Computed values

- A15 AlMo3: r2SCAN + SOC (remark: not checked against measurements) ballistic-limit conductance per cross-sectional area, current crossing the (001) plane 0.561 ×10¹⁵ S/m², ballistic-limit conductance per cross-sectional area, current crossing the (110) plane 0.491 ×10¹⁵ S/m², ballistic-limit conductance per cross-sectional area, current crossing the (111) plane 0.501 ×10¹⁵ S/m², ⟨G/A⟩ in the ballistic limit, averaged over all plane normals 0.518 ×10¹⁵ S/m²
- (0001)-oriented wurtzite Al0.67Sc0.33N between shorted (111)-oriented platinum electrodes, 8 cation planes thick, ordered alloy with zigzag chains of the rarer cation, fcc Pt strained to fit the film, abrupt single-domain model, with Mg in place of all the outermost cations at its top interface, polarized away from the top interface, planes counted from the interface that the polarization points away from: r2SCAN+rVV10 (remark: not checked against measurements) layer-resolved out-of-plane cation–anion polar shift (cation layer 1) 0.94 angstrom, layer-resolved out-of-plane cation–anion polar shift (cation layer 2) 0.51 angstrom, layer-resolved out-of-plane cation–anion polar shift (cation layer 3) 0.50 angstrom, layer-resolved out-of-plane cation–anion polar shift (cation layer 4) 0.50 angstrom, layer-resolved out-of-plane cation–anion polar shift (cation layer 5) 0.50 angstrom, layer-resolved out-of-plane cation–anion polar shift (cation layer 6) 0.50 angstrom
- corundum (Al2O3), Cu_{i}, charge 0, spin 1/2, about C1 symmetry, nucleus: Cu with 6 O at 2.01 to 2.35 Å and 2 Al at 2.12 to 2.28 Å, part of the defect, 2.12 Å from the atom with the most spin: PBEsol on HSE06 geometries (remark: transition-metal guests' couplings missed their lab check; this charge is never the stable one) A_iso(⁶³Cu) 2476 MHz, b(⁶³Cu) in A∥ = a + 2b 42.8 MHz
- argon–gold neutral-atom pair in isolation, lowest-lying state found, classical elastic scattering, repulsive part of the interaction, vs. relative kinetic energy: scalar-relativistic ωB97M-V (remark: not checked against measurements) MTCS at 100 eV 4.37 Å², MTCS at 300 eV 2.72 Å², MTCS at 1000 eV 1.50 Å², MTCS at 3000 eV 0.772 Å²
- volume diffusion of Ga in fcc Al: RPBE (remark: the same calculation in r2SCAN missed its lab check) migration energy of the substitutional gallium–aluminum vacancy complex 0.61 eV
- amorphous form of InGaZnO4, In atom (with a share of the trapped electrons; neighbours O at 2.09 and 2.35 Å; nearest metal Zn at 2.77 Å; 1.39 Å from the defect) at an O vacancy (charge 0; the missing O was bonded to 2 In and 2 Zn; nearest metals In at 1.4 Å, Zn at 1.8 Å, In at 2.4 Å, Zn at 2.8 Å and In at 3.8 Å): HSE06 on r2SCAN geometries (remark: such values missed their lab check, which had only other elements; a learned potential made the glass) C_Q(¹¹⁵In) -612 MHz, quadrupole asymmetry parameter η 0.47
- gas-phase reaction CH3C(CH2)CH3 → CH3C(CH2)CH2 + H: optB88-vdW//PBE0-D3(BJ) ΔH_298K of reaction 360.2 kJ mol⁻¹
- am-HfO2 with a surface OH concentration of 6.7 per nm², surface Hf atom (bonded to 6 O, and to C of the adsorbate; 1.4 Å below the adsorbate-free surface's top heavy atom) beside intact adsorbed AlMe3, coverage 0.84 × 10¹⁴ cm⁻²: r2SCAN ΔSCF on r2SCAN+rVV10 geometries (remark: its lab check passed, but had no case like this; one small patch, and a learned potential made the glass; its calibration, in a metal, may not carry over; a bond of the surface opens; less sure for a transition metal in a compound) hafnium 4f7/2 ionisation energy referred to the adsorbate-free surface's vacuum level after calibration against a single measured line 21.39 eV
- 2,2,6,6-tetramethyl-3,5-heptanedione (enol) adsorbed on TiN(111), with a full layer of O in the places of the next N, associative (non-dissociative) adsorption at 0.68 nm⁻²: vdW-DF2 (remark: not checked against measurements; an idealized termination; a bond of the surface opens) adsorption energy, negative when adsorption is favourable -1.84 eV
- the gas-phase dissociative ionization e⁻ + YOF → YO⁺ + F + 2 e⁻: CCSD(T)//ωB97X-D3(BJ) (remark: not checked against measurements) thermochemical threshold Eth(0 K) 11.99 eV
- antipolar orthorhombic Pbca ZrO2 with a gadolinium cation fraction of 6.25% and a compensating oxygen-vacancy concentration of 1.56% of O sites, 0 GPa, Zr30Gd2O63 quasirandom supercell, single configuration: r2SCAN meta-GGA (remark: not checked against measurements) short lattice constant of the pseudocubic cell 5.066 angstrom, length of the middle pseudocubic axis 5.130 angstrom, longest pseudocubic lattice parameter 5.286 angstrom
- 4-layer stack of BN in Ab Bc Ca Ac stacking, registry given bottom first, anions in caps: DFT-LDA (remark: not checked against measurements) calculated VBM–CBM gap 3.88 eV
- amorphous SiO2 film surface with an areal OH density of 4.1/nm², tricarbonyl(trimethylenemethane)ruthenium adsorbed on a full inhibitor layer of (dimethylamino)trimethylsilane (bound by SiMe3(NMe2) + H* → SiC3H9* + C2H7N; 2.8 per nm²), slab cell with a surface area of 1.45 nm²: r2SCAN+rVV10 (remark: one patch of a glass that a learned potential made; the slab has a lower form) closest O···Si contact, O of the molecule to Si of the surface 3.42 angstrom, precursor Ru height relative to the top of the undisturbed layer (highest heavy atom) 1.5 angstrom, Bader charge of the adsorbate -0.02 e
- (100) silicon with a 2×1 dimer reconstruction and every dimer atom singly H-terminated, etch step (*O)(*Si)(*SiH)SiF + HF(g) + H2O(g) → (*Si)(*SiH)SiF2···*OH + H2O(g) (HF adding across the Si-O back bond, with H2O as the proton's relay; O inserted in one of its back bonds), 1.18 nm² slab model: r2SCAN+rVV10 (remark: its k-points omit Γ, so the gap may be too wide) HOMO level of the slab before the etch step (E_vac = 0) -5.55 eV, E_LUMO (slab, before reaction, vs. vacuum) -3.70 eV, position of the slab's highest occupied electronic level after the step and loss of any gaseous product (vacuum level set to zero) -5.56 eV
- gaseous FeCp(CO)⁺, quintet, cation of: carbonyl(cyclopentadienyl)iron: B2GP-PLYP-D3(BJ)//ωB97X-D3(BJ) (remark: the singlet is spin-contaminated, so the true gap may differ much; a ground state's spin is unsure) spin-splitting energy E_singlet − E_quintet (no ZPE) 0.84 eV
- gaseous NiOI, name: iodooxonickel: ωB97M-V without VV10//ωB97X-D3(BJ) (remark: not checked against measurements) electronic contribution to the mean static polarizability 10.3 Å³
- gaseous ScBr2(NH2), name: amidodibromoscandium: ωB97M-V without VV10//ωB97X-D3(BJ) (remark: not checked against measurements) electronic contribution to the mean static polarizability 13.1 Å³
- Cu (111), bare, reaction Hf(NMe2)4 → Hf(NMe2)3* + NMe2* (Hf(NMe2)4 = tetrakis(dimethylamido)hafnium) at a full inhibitor layer of acetylacetone (enol) (bound by Hacac → C5H7O2* + ½ H2; 2.7 per nm²), less one molecule per cell,, 1.48 nm² supercell, gas pressure 10 Pa: transition-state theory on r2SCAN+rVV10 (remark: not checked against measurements; the inhibitors move aside, over an unknown barrier; with estimated vibrations) log10 of the prefactor of the reaction from the adsorbed state in s⁻¹ at 250 °C 13.1, base-10 logarithm of the unimolecular rate constant from the adsorbed state in s⁻¹ at 250 °C 2.7
- reaction Ir(cod)Cp(g) + 13/2 N2H4(g) → Ir(s) + 13 HCN(g) + 15 H2(g), cod: 1,5-cyclooctadiene: rev-vdW-DF2 (remark: this method missed its lab check, putting depositions too far uphill) ZPE-uncorrected reaction energy (electronic energies only) 15.08 eV, ΔG_rxn (200 °C, each gas at 1 bar) -3.08 eV, ΔG_rxn (300 °C, each gas at 1 bar) -6.00 eV, ΔG_rxn (400 °C, each gas at 1 bar) -8.96 eV
- fluorinated bixbyite In2O3(111), with 3.4 F per nm², reaction In* + 3 F* + 2 NH3(g) → In vacancy + InF3(NH3)2(g) at a top In atom (originally bonded to 3 O and 3 F), 1.78 nm² cell: rev-vdW-DF2//r2SCAN+rVV10 (remark: not checked against measurements) total reaction energy per atom removed 3.09 eV
- Ru (0001), bare, reaction [C4H9S]* + Hf(OtBu)4 → OtBu* + [C4H9S]Hf(OtBu)3 (Hf(OtBu)4 = tetrakis(tert-butoxo)hafnium) at a full inhibitor layer of butanethiol (bound by BuSH → C4H9S* + ½ H2; 5.7 per nm²), less one molecule per cell,, slab cell with a surface area of 1.57 nm²: optB88-vdW//r2SCAN+rVV10 (remark: not checked against measurements; a surface atom is drawn up, over an unknown barrier; an inhibitor lifts off the surface, over an unknown barrier; from a constrained structure, not a true saddle) transition-state level, with the zero of energy at the separated reactants 5.09 eV, ΔE‡ (from the adsorbed state) 6.23 eV
- the aqueous oxidation of the Ge-H bond of GeH(GeH3)2-H (a cluster model of germanium) by ClO⁻, 3 further explicit waters, etchant at 1 mol/L, one-step oxidation: ωB97M-V/SMD//B3LYP-D4 (remark: this method missed its lab check) G(reactant complex) − G(separated reactants) at 25 °C 30.7 kJ mol⁻¹, Gibbs energy of the transition state relative to the separated reactants (Ge-O forms, H-O forms, Ge-H breaks and O-Cl breaks, 25 °C) 128.7 kJ/mol, ΔGPC relative to isolated reactants (T = 25 °C) -314.3 kJ mol⁻¹
- gas-phase bond fission of MoO2FCl yielding MoO2F + Cl: B2GP-PLYP-D3(BJ)//ωB97X-D3(BJ) (remark: not checked against measurements) D_0 4.39 eV
- P in place of one Ta atom 3.7 Å below the N-terminated ε-TaN(10-11) surface: rev-vdW-DF2 (remark: this method missed its lab check on pure metals; metastable, as a structure with a displaced host atom lies lower) E_subst for P replacing Ta, with μ(P) = E(PH3, gas) − (3/2)E(H2, gas) and μ(Ta) = E(solid Ta) per atom 5.27 eV